DFT results

We ran r2SCAN+U on BaMnP2O7 [P21/c, #14] and found that its phonon cut-off frequency ν_max is 1187 cm^-1, its frequency of the uppermost LO branch as q → 0 is 1187 cm^-1, its mean phonon frequency is 462 cm^-1, its ΘD from the first moment of the phonon DOS is 885 K, its largest gap in the vibrational density of states (VDOS) is 170 cm^-1 and its ZPE is 85.8 meV atom⁻¹.

We ran DFT (r2SCAN) on CaSnF6 [R-3, #148] and found that its average vibrational frequency of the calcium atoms is 237 cm^-1, its average vibrational frequency of the tin atoms is 223 cm^-1 and its average vibrational frequency of the fluorine atoms is 283 cm^-1.